Calculated properties

Q: What does DFT (PBEsol) give for Y2SiMoO8 (#82) (remark: doubtful)?
A: The hole mass (harmonic mean over directions) is 3.796 m_e.

Q: What does DFT (r2SCAN) give for InAlS3 (R3c)?
A: The hole mass (harmonic mean over directions) is 0.693 m_e.

Q: What does AM05 give for Rb3NbO4 (#44)?
A: The hole mass (harmonic mean over directions) is 3.863 m_e.

Task: estimate the BEEF-vdW result for Ba4BiAsO8 (#65).
Answer: hole mass (harmonic mean over directions) 1.307 m_e

Task: estimate the r2SCAN+SOC result for Ba2Sr2Ca4Si3Ge (#107).
Answer: hole mass (harmonic mean over directions) 0.380 m_e

Task: estimate the BEEF-vdW result for CuHg2AlTeS3 (#1) (remark: doubtful: the gap is so narrow that the bands may be inverted).
Answer: hole mass (harmonic mean over directions) 0.400 m_e

Task: estimate the AM05 result for SrMgO2 (#129) (remark: doubtful).
Answer: hole mass (harmonic mean over directions) 1.429 m_e

Q: What does vdW-DF3-opt1 give for AlB2N2P (I-4m2)?
A: The hole mass (harmonic mean over directions) is 0.396 m_e.

Q: What does DFT (r2SCAN) give for CsRbHOBr (#8) (remark: doubtful)?
A: The hole mass (harmonic mean over directions) is 2.757 m_e.

Q: What does DFT (LDA) give for GaSc4N5 (I-4)?
A: The hole mass (harmonic mean over directions) is 2.579 m_e.

Task: estimate the DFT (r2SCAN) result for RbLi2Bi (#59) (remark: doubtful).
Answer: hole mass (harmonic mean over directions) 0.255 m_e

Q: What does TASK give for LuScCu2O2S2 (#99)?
A: The hole mass (harmonic mean over directions) is 1.037 m_e.